With r2SCAN+U, we obtain for CsMnF4 [P3] a theoretical density of 3.41 g/cc and an energy above the lowest-energy combination of other phases of 36 meV atom⁻¹.
With DFT-r2SCAN, we obtain for ZrMnCoNi [F-43m] a maximum on-site magnetic moment of 3.88 Bohr magnetons, a magnetization of 1.21 T, a magnitude of the spin polarization at the Fermi level of 80 % and a min(E_non-FM) − EFM of 75 meV per magnetic atom.